First-principles data

1. the gas-phase ion-pair formation e⁻ + TaF5(PMe3) → TaF5⁻ + PMe3⁺ + e⁻: ωB97M-V//ωB97X-D3(BJ) (remark: not checked against measurements) thermochemical threshold energy at 0 K 7.85 eV
2. gas-phase dissociative electron attachment e⁻ + GeH2(NHMe2) → GeH(NHMe2) + H⁻: PBE0-D3(BJ)//ωB97X-D3(BJ) (remark: not checked against measurements) thermochemical threshold energy at 0 K 2.33 eV